Computed values

[DFT (r2SCAN)] CaNiRhSi2 (space group I-4m2): DOS at the Fermi level = 0.55 per eV per atom
[DFT (r2SCAN)] LaRh2Al10 (space group Cmcm): DOS at the Fermi level = 0.29 per eV per atom
[DFT (r2SCAN)] KCo2S2 (space group I4/mmm): DOS at the Fermi level = 0.37 per eV per atom
[DFT (r2SCAN)] Sc5TaN6 (space group C2/m): DOS at the Fermi level = 0.19 per eV per atom
[DFT (r2SCAN)] TiCuAl (space group P-62m, No. 189): DOS at the Fermi level = 0.69 per eV per atom
[DFT (r2SCAN)] YbPt3Ga2 (space group P6/mmm, No. 191): DOS at the Fermi level = 0.46 per eV per atom
[r2SCAN+rVV10] Tl2In2Se3 (space group C2/m, No. 12): DOS at the Fermi level = 0.008 per eV per atom
[r2SCAN+rVV10] Mn2VS6 (space group C2/m, No. 12): DOS at the Fermi level = 0.43 per eV per atom
[DFT (r2SCAN)] Sc2ZrPd3 (space group Cmmm, No. 65): DOS at the Fermi level = 0.81 per eV per atom
[DFT (r2SCAN)] La2ScCo9 (space group R-3m): DOS at the Fermi level = 0.81 per eV per atom
[DFT (r2SCAN)] YPt2In5 (space group Immm, No. 71): DOS at the Fermi level = 0.35 per eV per atom
[DFT (r2SCAN)] Mg3AgZn2 (space group Cmmm): DOS at the Fermi level = 0.27 per eV per atom
[DFT (r2SCAN)] MnNiRuSi (space group F-43m, No. 216): DOS at the Fermi level = 0.31 per eV per atom
[DFT (r2SCAN)] ordered Mg0.8Zn0.2In (space group P-1, No. 2): DOS at the Fermi level = 0.34 per eV per atom
[DFT (r2SCAN)] YPdAuSi2 (space group I-4m2, No. 119): DOS at the Fermi level = 0.29 per eV per atom
[DFT (r2SCAN)] Sr2AgAl3 (space group Cm, No. 8): DOS at the Fermi level = 0.63 per eV per atom
[DFT (r2SCAN)] MnCo3Pt4 (space group Pmma, No. 51): DOS at the Fermi level = 0.54 per eV per atom
[DFT (r2SCAN)] MnNiAs (space group P-62m, No. 189): DOS at the Fermi level = 0.37 per eV per atom
[DFT (r2SCAN)] Hf3NiIr2ZnGa2 (space group Amm2, No. 38): DOS at the Fermi level = 0.64 per eV per atom
[DFT (r2SCAN)] HfGaAl (space group Imma): DOS at the Fermi level = 0.21 per eV per atom
[DFT (r2SCAN)] ordered Ba0.5Sr0.5Zn (space group P4/mmm, No. 123): DOS at the Fermi level = 0.67 per eV per atom
[DFT (r2SCAN)] SrPd6Cu6 (space group Immm): DOS at the Fermi level = 0.30 per eV per atom
[r2SCAN+rVV10] Y4Sb2AsS (space group P2/m, No. 10): DOS at the Fermi level = 0.23 per eV per atom
[DFT (r2SCAN)] W2Mo (space group Fmmm, No. 69): DOS at the Fermi level = 0.42 per eV per atom